an isolated pair of neutral P and Cs atoms, lowest electronic state found, classical scattering by the repulsive part of the potential, by centre-of-mass energy; scalar-relativistic CCSD(T) (remark: not checked against measurements); transport cross section at 100 eV 4.76 Å²; transport cross section at 300 eV 2.76 Å²; transport cross section at 1000 eV 1.35 Å²
an isolated pair of neutral Ca and Ir atoms, lowest electronic state found, classical scattering by the repulsive part of the potential, by centre-of-mass energy; scalar-relativistic ωB97M-V (remark: not checked against measurements); transport cross section at 100 eV 4.10 Å²; transport cross section at 300 eV 2.65 Å²; transport cross section at 1000 eV 1.50 Å²; transport cross section at 3000 eV 0.791 Å²
isolated C⁰–Tc⁰ atom pair, lowest-lying state found, classical elastic scattering, repulsive part of the interaction, vs. relative kinetic energy; scalar-relativistic MP2 (remark: not checked against measurements); transport cross section at 100 eV 2.35 Å²; transport cross section at 300 eV 1.44 Å²; transport cross section at 1000 eV 0.681 Å²; transport cross section at 3000 eV 0.300 Å²
isolated Cr⁰–Ge⁰ atom pair, lowest-lying state found, classical elastic scattering, repulsive part of the interaction, vs. relative kinetic energy; scalar-relativistic MP2 (remark: not checked against measurements); transport cross section at 100 eV 3.62 Å²; transport cross section at 300 eV 2.22 Å²; transport cross section at 1000 eV 1.13 Å²; transport cross section at 3000 eV 0.581 Å²
isolated Mn⁰–Hf⁰ atom pair, lowest-lying state found, classical elastic scattering, repulsive part of the interaction, vs. relative kinetic energy; scalar-relativistic PBE0 (remark: not checked against measurements); transport cross section at 100 eV 3.78 Å²; transport cross section at 300 eV 2.52 Å²; transport cross section at 1000 eV 1.49 Å²; transport cross section at 3000 eV 0.822 Å²
isolated F⁰–K⁰ atom pair, lowest-lying state found, classical elastic scattering, repulsive part of the interaction, vs. relative kinetic energy; scalar-relativistic CCSD(T) (remark: not checked against measurements); transport cross section at 100 eV 2.23 Å²; transport cross section at 300 eV 1.28 Å²; transport cross section at 1000 eV 0.595 Å²; transport cross section at 3000 eV 0.237 Å²
isolated O⁰–Mg⁰ atom pair, lowest-lying state found, classical elastic scattering, repulsive part of the interaction, vs. relative kinetic energy; scalar-relativistic MP2 (remark: not checked against measurements; less sure, as one determinant describes the pair poorly); transport cross section at 100 eV 1.86 Å²; transport cross section at 300 eV 0.926 Å²; transport cross section at 1000 eV 0.402 Å²; transport cross section at 3000 eV 0.152 Å²
an isolated pair of neutral Rb and Ir atoms, lowest electronic state found, classical scattering by the repulsive part of the potential, by centre-of-mass energy; scalar-relativistic r2SCAN (remark: not checked against measurements); transport cross section at 100 eV 4.92 Å²; transport cross section at 300 eV 3.26 Å²; transport cross section at 1000 eV 1.88 Å²; transport cross section at 3000 eV 1.04 Å²